Calculated properties

With PBEsol, we obtain for substitutional C on the N site in hexagonal W2N (tungsten nitride) (space group P6_3/mmc, No. 194) (1 out of 8) an average DOS within approximately ±0.4 eV of the Fermi level of 0.538 states/eV per atom. Calculations on the (110) surface of V2AuS4 (space group Imm2) (6.1 Å film) with r2SCAN+SOC (remark: doubtful: it includes the strain energy of another functional's geometry) yield a γ_surf of 1.0 J m⁻². With EAM (force field), we obtain for monoclinic Mo4WAl intermetallic (space group C2/m, No. 12) a Voigt–Reuss–Hill shear modulus of 96.94 GPa, a Young's modulus (Voigt–Reuss–Hill average) of 252.3 GPa, a highest Γ-point phonon frequency of the simulation cell of 310.2 cm⁻¹, a mixing energy relative to Mo5Al and W5Al in the C2/m structure of -16.94 meV per atom, a Poisson's ratio (Voigt–Reuss–Hill average) of 0.301 and an isotropic aggregate V_P of 5.752 km s⁻¹. With AM05, we obtain for the (11-20) surface of Co3Cu (space group R-3m) (4.9 Å film) a magnetic moment per atom of 1.3 μB/atom. With HSE06, we obtain for W substituting for As in Cu3AsS4 (space group Pmn21) (1 in 4) (remark: doubtful: it includes the strain energy of another functional's geometry) an energy of substitution of 0.1 eV. Calculations on the (001) surface of Fe2Pd6Cu (space group Fmmm) (11.6 Å film) with r2SCAN yield a magnetic moment per atom of 1.0 μB/atom. Calculations on a (010)-oriented surface of monoclinic ScBiSe3 (scandium bismuth selenide) (space group P2_1/m, No. 11) (5.9 Å thin film) with HSEsol yield an E_vac − E_CBM of 4.1 eV. Calculations on Cl substituting for O in Mg2VO4 (space group Fd-3m) (12.5% Cl) with LDA yield an average DOS within approximately ±0.4 eV of the Fermi level of 0.396 states/eV per atom, a near-E_F spin polarization of 99.30 %, a M_tot per cell of 3 μB and a maximum spin magnetic moment on a single atom of 1.569 μB. Calculations on Br substituting for Te in Cd7S3Se2Te2 (space group Imm2) (1 in 4) with r2SCAN yield a lattice constant a of 4.342 Å, a lattice parameter b of 30.61 Å, a c lattice constant of 6.141 Å, a doped-site bond distance d_avg, averaged over the 4 nearest neighbours of 2.916 Å and a change in average atomic volume of 0.795 %. With PBEsol, we obtain for neutral interstitial H in orthorhombic W3B (tungsten boride) (space group Cmcm, No. 63) (in the boron-rich limit, using a cell of 24 atoms) an energy of formation of -0.1 eV. With PBEsol, we obtain for CsTiSe2 (space group C2/c) (remark: doubtful: the gap is so narrow that the bands may be inverted) an electron band mass of 1.64 mₑ. Calculations on CaYO4 (space group Cm) with PBEsol yield a compression modulus of 87 GPa.